Simulation summary

We ran Boltzmann equation in r2SCAN, with C's mass set to 3 on Sc4C3 [#220] (temperature: 300, grain: 50, mass of: C, mass: 3.0) and found that its average lattice thermal conductivity at 300 K for a grain size of 50 nm (BTE, r2SCAN, atomic mass of one element modified) is 12.21 W m⁻¹ K⁻¹.
When AgIn5S8 [#216] (temperature: 300, grain: 50, mass of: Ag, mass: 23.0) is calculated with Boltzmann equation in r2SCAN+rVV10, with Ag's mass set to 23, the average lattice thermal conductivity at 300 K for a grain size of 50 nm (BTE, r2SCAN, atomic mass of one element modified) is 1.44 W m⁻¹ K⁻¹.
When MgIn2Se2S2 [#166] (temperature: 300, grain: 50, mass of: S, mass: 79.0) is calculated with Boltzmann equation in r2SCAN+rVV10, with S's mass set to 79, the average lattice thermal conductivity at 300 K for a grain size of 50 nm (BTE, r2SCAN, atomic mass of one element modified) is 3.23 W m⁻¹ K⁻¹.
We ran Boltzmann equation in r2SCAN, with O's mass set to 70 on Ga2Si2O7 [#15] (temperature: 300, grain: 50, mass of: O, mass: 70.0) and found that its average lattice thermal conductivity at 300 K for a grain size of 50 nm (BTE, r2SCAN, atomic mass of one element modified) is 3.44 W m⁻¹ K⁻¹.